* LaRu2GeSi in I4mm, tetragonal, (100) surface, d_slab = 4.2 Å: PBEsol near-Fermi-level density of states (DOS, window half-width ≈ 0.2 eV) 0.858 states/eV per atom
* In2S2Se, substitutional Sb on the Se site in a sheet, doped with 11.1% antimony: HSE06 (remark: doubtful) total spin moment ms of the cell 1 Bohr magnetons
* Ag4CuNiAl2Te8 in C2, monoclinic: PBEsol average distance d_avg from Cu to the 4 nearest atoms 2.518 Å, average distance d_avg from Ni to the 4 nearest atoms 2.448 Å
* Rb2Zn2OS2 in C2/m, monoclinic, neutral O self-interstitial, 28-atom supercell, referenced to the pure elements: optB88-vdW (remark: doubtful: it includes the strain energy of another functional's geometry) E_form -0.9 eV